r2SCAN predicts that HfFe7Co16Sn7P (F-43m) has a largest atomic moment of 3.24 μB, a magnetisation of 1.24 T, a size of the spin polarisation at Fermi level of 100 % and a lead of parallel spins over the best other order of 27 meV per magnetic atom.
HSE06, as a correction to r²SCAN+rVV10 gives the CaBi2O6(0001) surface (P-31m) an ionisation energy by HSE06 of 7.26 eV and an electron affinity by HSE06 at the most stable face of 4.60 eV.